First-principles data

Task: estimate the r²SCAN result for Si in dilute solid solution in ruthenium dioxide (space group P4<sub>2</sub>/mnm, tetragonal) (remark: it replaces Ru).
Answer: heat of solution at saturation 1.30 eV and change of volume -8.1 Å³ per solute atom

Task: estimate the HSE06 result for Pu3TeBr7 (space group P3m1).
Answer: calculated layer band gap 2.76 eV

Task: estimate the PBE0 result for the silicon–yttrium complex (SiZr–YZr) in monoclinic zirconia (remark: the host may rearrange around Si_Zr–Y_Zr(+1)).
Answer: binding energy (positive if they attract) (Si_Zr(+1) + Y_Zr(0) → Si_Zr–Y_Zr(+1)) 0.59 eV

Q: What does r2SCAN with HSE06 band edges give for N vacancy in TaON (space group C2/m) (site 4i at 0.05 0 0.86) (remark: further charges may be stable)?
A: The zero phonon line (hole capture at charge +1) is 2.39 eV, the relaxation energy (hole capture at charge +1) is 0.85 eV, the mean phonon energy (hole capture at charge +1) is 51 meV, the lower bound on the Huang Rhys factor (hole capture at charge +1) is 16.9, the classical barrier to nonradiative capture (hole capture at charge +1) is 0.69 eV and the emission peak if radiative (hole capture at charge +1) is 1.54 eV.